Crystal & Space group & Functional & G$_H$ [GPa] & VRH Young's modulus [GPa] & Voigt-Reuss-Hill Poisson ratio ν$_{VRH}$ & Longitudinal sound velocity v$_l$ (polycrystalline) [km s⁻¹] & Transverse sound velocity v$_t$ of the polycrystalline aggregate [km s⁻¹] & Debye temperature Θ$_D$ from the average sound velocity [K] \\
\hline
Hg$_3$Cd$_3$Se$_2$Te$_4$ & Cm & MACE-MPA-0 (machine-learned potential) & 12.72 & 33.98 & 0.336 & 2.830 & 1.407 & 144.2 \\